SrGeAs2 [I-42d] by r²SCAN+rVV10 shifted to the HSE06 gap => calculated optical absorption onset relative to Eg 0.75 eV, absorption threshold for vertical transitions at α = 10 μm⁻¹ 2.16 eV, direct absorption coefficient at 589 nm 6.9 per μm, ideal solar conversion efficiency of a 0.5 micron thick PV cell without phonon-assisted absorption 13.1 %
Lu8Te [P-62m] by DFT (r2SCAN) => L* value 77, CIELAB a* (+ red, − green) 1, CIELAB b* (+ yellow, − blue) -1, CIE 1976 a,b chroma 1